Formula; Space group; Case; Method; Result
NaIrPbH6; No. 216; -; r2SCAN; distance to the next valence band 1.20 eV
CaTiIr2; No. 123; 193Ir Mössbauer spectrum; r2SCAN; isomer shift against Ir metal (Ir) 1.26 mm/s
K2CuMnBr6; No. 87; -; r²SCAN+U+rVV10; "electron density of states mass 2.3 m_e; effective density of conduction states at 300 K 8.9e+19 per cm³; distance to the next conduction band of its spin 3.52 eV; distance to the conduction bottom of the other spin 2.79 eV; hole mass 0.76 m_e; hole density of states mass 0.91 m_e"
HfNbB4; P6/mmm; -; r2SCAN; "permittivity at 633 nm (ε1) -8.0; permittivity at 633 nm (ε2) 18"
MgAuZn; P-62m; -; r2SCAN; "colour CIELAB (L*) 93; colour CIELAB (a*) 0.00; colour CIELAB (b*) 0.00; colour CIELAB (C*) 0.00"
La4NiTe3; No. 65; -; r²SCAN+rVV10; states at Fermi level with spin-orbit coupling 0.67 per eV per atom
TaFeRhGa; No. 216; -; r2SCAN; "colour CIELAB (L*) 75; colour CIELAB (a*) 1; colour CIELAB (b*) -1; colour CIELAB (C*) 2"
PdBiAs2; No. 12; -; r2SCAN; "electrons per atom (filled shells, Pd 4d) 9.2; band centre from the Fermi level (filled shells, Pd 4d) -3.34 eV; electrons per atom (filled shells, Bi 6s) 1.9; band centre from the Fermi level (filled shells, Bi 6s) -10.99 eV; electrons per atom (filled shells, Bi 6p) 2.9; band centre from the Fermi level (filled shells, Bi 6p) -3.35 eV"
Ta3PdAu; No. 107; -; r2SCAN; "absorption of a small sphere in water (400 to 700 nm) 11 μm²/μm³; absorption of a small sphere in water (700 to 1350 nm) 5.1 μm²/μm³"
YScSe3; C2/m; -; r²SCAN+rVV10 shifted to the HSE06 gap; "refractive index at long wavelengths 2.72; electronic permittivity 7.38; refractive index at 589 nm 3.10; birefringence at long wavelengths 0.047; birefringence at 589 nm 0.135; onset of direct absorption at 1 per μm 2.36 eV"
Ca7Al3N2; No. 65; -; r2SCAN; mean interband ε2 from 800 to 2500 nm 6.3
Ba2MgAg3Zn4; No. 115; -; r2SCAN; volume 24 Å³ per atom